DFT results

| Crystal | Space group | Method | Remark | Result |
|---|---|---|---|---|
| Au2SnSb | R-3m | PET-OMAD-S (machine-learned potential) | - | lowest zone-center optical phonon frequency (negative if imaginary) 75.61 cm⁻¹ |
| NiCu4Al5 | P4/mmm | DFT-PBEsol | - | lowest zone-center optical phonon frequency (negative if imaginary) 83.11 cm⁻¹ |
| TiTaNi2Si2 | Amm2 | DFT-PBEsol | - | lowest zone-center optical phonon frequency (negative if imaginary) 111.7 cm⁻¹ |
| As2OS2 | P1 | SevenNet-0+D3(BJ) (machine-learned potential) | - | lowest zone-center optical phonon frequency (negative if imaginary) 44.86 cm⁻¹ |
| RbNbCl6 | R-3 | DFT-PBEsol | - | lowest zone-center optical phonon frequency (negative if imaginary) 39.97 cm⁻¹; one-third of the trace of the high-frequency dielectric tensor 3.786; directionally averaged long-wavelength refractive index 1.946; n_e − n_o 0.005 |
| MnRhCoZn | F-43m | DFT-r2SCAN | doubtful | lowest zone-center optical phonon frequency (negative if imaginary) 162.3 cm⁻¹ |
| Ta2Nb2Ru | I4/mmm | DFT-PBEsol | - | lowest zone-center optical phonon frequency (negative if imaginary) 87.68 cm⁻¹ |
| Mg2PtPd3 | Cmmm | DFT-PBEsol | - | lowest zone-center optical phonon frequency (negative if imaginary) 104.4 cm⁻¹ |
| In8GaBi2 | Immm | PET-OMAD-S (machine-learned potential) | - | lowest zone-center optical phonon frequency (negative if imaginary) 16.89 cm⁻¹ |
| Sc6Sn2N | Fm-3m | MACE-MPA-0 (machine-learned potential) | - | lowest zone-center optical phonon frequency (negative if imaginary) 103.7 cm⁻¹ |
| Mg4RhNi | I422 | MACE-MPA-0 (machine-learned potential) | - | lowest zone-center optical phonon frequency (negative if imaginary) 75.75 cm⁻¹ |
| VB3 | R-3m | PET-MAD-S 1.6 (machine-learned potential) | - | lowest zone-center optical phonon frequency (negative if imaginary) 206.3 cm⁻¹ |
| W3S4Te2 | Cm | rVV10 | - | lowest zone-center optical phonon frequency (negative if imaginary) 81.19 cm⁻¹ |
| RbAgF2 | R-3m | DFT-PBEsol | - | lowest zone-center optical phonon frequency (negative if imaginary) 74.35 cm⁻¹; one-third of the trace of the high-frequency dielectric tensor 2.385; directionally averaged long-wavelength refractive index 1.544; n_e − n_o -0.025 |
| Ti2CoAl | R3m | EAM (force field) | doubtful: it relaxed to a cell whose proportions differ from the given one's by over 8% | lowest zone-center optical phonon frequency (negative if imaginary) 77.20 cm⁻¹ |
| ScNiAl4 | P2_1/m | DFT-PBEsol | doubtful: it relaxed to a cell whose proportions differ from the given one's by over 8% | lowest zone-center optical phonon frequency (negative if imaginary) 112.1 cm⁻¹ |